Computed values

We ran r2SCAN-D4//ωB97X-D3(BJ) on the gas-phase dissociative electron attachment e⁻ + CoCl2(NHMe2) → CoCl(NHMe2) + Cl⁻ (remark: not checked against measurements) and found that its thermodynamic threshold energy at 0 K is 0.20 eV. We ran PBE0-D3(BJ)//ωB97X-D3(BJ) on the gas-phase dissociative ionization e⁻ + V(NEtMe)4 → V(NEtMe)3⁺ (rearranged) + NEtMe + 2 e⁻ (remark: not checked against measurements) and found that its thermodynamic threshold energy at 0 K is 8.45 eV. When the gas-phase dipolar dissociation e⁻ + Co(OAc) → Co⁺ + OAc⁻ + e⁻ is calculated with B2GP-PLYP-D3(BJ)//ωB97X-D3(BJ) (remark: not checked against measurements; spin-contaminated; an electronic state is unsure), the thermodynamic threshold energy at 0 K is 7.55 eV. When the reaction Ru(CO)2(PH3)(g) + e⁻ → Ru(CO)(PH3)(g) + CO⁺(g) + 2e⁻ is calculated with r2SCAN-D4//ωB97X-D3(BJ) (remark: not checked against measurements; a ground state's spin is unsure), the thermodynamic threshold energy at 0 K is 15.97 eV.